Task: estimate the r2SCAN+rVV10 result for the sodium calcium scandium telluride NaCa<sub>2</sub>ScTe<sub>4</sub> in P2/m.
Answer: hole effective mass along the b axis 0.32 mₑ, valence-band hole effective mass at an angle of 2° to a 0.53 mₑ and hole effective mass m<sub>h</sub>* at 2° from the (001) normal 1.0 mₑ

Task: estimate the r2SCAN shifted to the HSE06 gap result for MgTiF<sub>6</sub> (magnesium hexafluorotitanate) in R-3.
Answer: real part of the refractive index at 589 nm with the electric field perpendicular to c 1.51 and index of refraction for c-polarized light (589 nm) 1.52

Q: What does r2SCAN+rVV10 give for the strontium calcium cadmium phosphide SrCaCdP<sub>2</sub> in Cmc2<sub>1</sub>?
A: The effective electron mass in the a direction is 0.18 mₑ, the electron effective mass along c is 0.98 mₑ and the m<sub>e</sub>*[010] is 1.2 mₑ.

Task: estimate the r²SCAN result for La7Ir2Te2 in Imm2.
Answer: volume scaling exponent of the magnetic moment 7.12 and bulk modulus (K) 46.3 GPa

Task: estimate the r²SCAN result for the Nb-Rh-Ir compound NbRh<sub>2</sub>Ir in P4/mmm.
Answer: imaginary part of the interband dielectric function at 0.5 eV 14, imaginary part of the interband dielectric function at 0.75 eV 31, imaginary part of the interband dielectric function at 1 eV 40, imaginary part of the interband dielectric function at 1.25 eV 40, imaginary part of the interband dielectric function at 1.5 eV 35 and imaginary part of the interband dielectric function at 2 eV 45

Task: estimate the r2SCAN+rVV10 result for Rb<sub>2</sub>LiCmCl<sub>6</sub> in Fm-3m.
Answer: Cm-site μ<sub>spin</sub> magnitude (incl. SO coupling) 6.47 μB and total spin magnetic moment with spin-orbit coupling 6.83 μB per formula unit

Q: What does r2SCAN+rVV10 give for C<sub>10</sub>H<sub>16</sub>Cu<sub>3</sub>N<sub>10</sub>Zn in P-1?
A: The nearest-neighbour N–H distance is 1.02 Å, the nearest-neighbour C–H distance is 1.09 Å, the nearest-neighbour C–N distance is 1.17 Å, the nearest-neighbour Cu–C distance is 1.88 Å, the nearest-neighbour Zn–N distance is 1.94 Å and the nearest-neighbour Cu–N distance is 2.00 Å.

Task: estimate the r²SCAN result for AgSb<sub>2</sub>F<sub>11</sub> in I4/mcm.
Answer: in-plane (ab) hole effective mass 17 mₑ and effective hole mass along the crystallographic c axis 9.6 mₑ

Task: estimate the r²SCAN result for the Sc-Zr-Mn compound ScZr<sub>2</sub>Mn in I4/mmm.
Answer: average spin moment per Mn atom including induced moments 3.07 μB

Q: What does r²SCAN give for Sn<sub>2</sub>(PO<sub>4</sub>)Cl (tin(II) chloride phosphate) in Ama2?
A: The 5s orbital population per Sn atom (occupied states) is 1.8, the DOS-weighted average of E − E<sub>VBM</sub> over occupied Sn 5s states is -4.15 eV, the 5p orbital population per Sn atom (occupied states) is 1.0, the DOS-weighted average of E − E<sub>VBM</sub> over occupied Sn 5p states is -3.99 eV, the 3p orbital population per P atom (occupied states) is 1.1 and the DOS-weighted average of E − E<sub>VBM</sub> over occupied P 3p states is -6.74 eV.

Task: estimate the r2SCAN+rVV10 result for Si(NH<sub>3</sub>)<sub>2</sub>F<sub>4</sub>·2NH<sub>3</sub> in Cmce.
Answer: zz component of the Si electric-field-gradient tensor in its principal axis system -1.43 ×10²¹ V/m², η<sub>Q</sub>(Si) 0.01, zz component of the F electric-field-gradient tensor in its principal axis system 11.5 ×10²¹ V/m² and η<sub>Q</sub>(F) 0.11

Q: What does r2SCAN+rVV10 give for the sodium thallium iridium chloride Na<sub>2</sub>TlIrCl<sub>8</sub> in P2/m?
A: The formation enthalpy is -1.26 eV atom⁻¹.

Q: What does r²SCAN give for LaPdGeN in P4/nmm?
A: The formation enthalpy is -1.03 eV atom⁻¹.

Task: estimate the HSE result for the francium platinum oxide Fr<sub>4</sub>PtO<sub>4</sub> in I4/m.
Answer: theoretical bandgap energy 0.00 eV

Task: estimate the r2SCAN+U result for Na<sub>3</sub>Cr(CO<sub>3</sub>)(PO<sub>4</sub>) in P2<sub>1</sub>/m.
Answer: average Na Bader charge 0.89 e, average Cr Bader charge 1.51 e, average C Bader charge 2.34 e, average P Bader charge 3.86 e and average O Bader charge -1.48 e

Q: What does r²SCAN give for the calcium magnesium palladium arsenide Ca<sub>2</sub>MgPd<sub>3</sub>As<sub>4</sub> in P-4m2?
A: The CIELAB lightness L* is 64, the a* is 9, the CIE 1976 b* coordinate is 2 and the CIE 1976 a,b chroma is 10.

Q: What does r²SCAN give for the strontium nickel carbide Sr<sub>3</sub>NiC<sub>4</sub> in C2/m?
A: The elastic tensor component C<sub>46</sub> is 12.0 GPa.

Q: What does r2SCAN+U give for CaFeAs2O7 in P21/c?
A: The avg. Bader vol. (Ca) is 12.1 Å3, the avg. Bader vol. (Fe) is 11.4 Å3, the avg. Bader vol. (As) is 7.7 Å3 and the avg. Bader vol. (O) is 15.6 Å3.

Q: What does r2SCAN+rVV10 give for the barium lanthanum indium selenide Ba<sub>3</sub>LaInSe<sub>6</sub> in R-3c?
A: The theoretical bandgap energy is 2.04 eV.

Task: estimate the r²SCAN result for CsPO2Cl2 in Pnma.
Answer: average Cs Bader charge 0.92 e, average P Bader charge 3.40 e, average O Bader charge -1.51 e and average Cl Bader charge -0.64 e

Q: What does r²SCAN give for Y<sub>4</sub>Ti<sub>3</sub>GeO<sub>14</sub> in R-3m?
A: The Pugh's ductility index (B/G) is 1.81, the speed of longitudinal sound waves is 8.32 km s⁻¹, the S-wave velocity V<sub>S</sub> is 4.69 km s⁻¹, the average elastic wave velocity v<sub>m</sub> is 5.22 km s⁻¹, the Debye temperature θ<sub>D</sub> is 687 K and the amorphous limit of the lattice thermal conductivity is 1.9 W/(m K).

Q: What does r2SCAN+rVV10 give for Tl<sub>3</sub>SeAt in R-3m?
A: The theoretical lowest direct bandgap is 1.51 eV, the bandgap calculated with spin–orbit coupling (SOC) is 1.04 eV and the theoretical minimum direct band gap with spin-orbit coupling is 1.27 eV.

Task: estimate the r²SCAN result for the Zr-In-Al compound Zr<sub>4</sub>In<sub>5</sub>Al<sub>2</sub> in P2/m.
Answer: 4d-projected local density of states at the Fermi level per eV per zirconium atom 1.00, 5s-projected local density of states at the Fermi level per eV per indium atom 0.022, 5p-projected local density of states at the Fermi level per eV per indium atom 0.18 and 3p-projected local density of states at the Fermi level per eV per aluminum atom 0.17

Task: estimate the r2SCAN+U result for the plutonium molybdenum fluoride PuMoF<sub>6</sub> in C2/m.
Answer: Pu-site μ<sub>spin</sub> magnitude (incl. SOC) 4.35 μB, Mo-site μ<sub>spin</sub> magnitude (incl. SOC) 1.70 μB and total spin magnetic moment with spin-orbit coupling 7.86 μB per formula unit